Calculated properties

Formula	Functional	Remark	D-band centre of top-layer Rh relative to the Fermi level [eV]	D-band centre of top-layer W relative to the Fermi level [eV]
Rh3W surface alloy on Rh(111), confined to the top layer	DFT-PBEsol	the added element's arrangement is assumed	-1.93	-0.55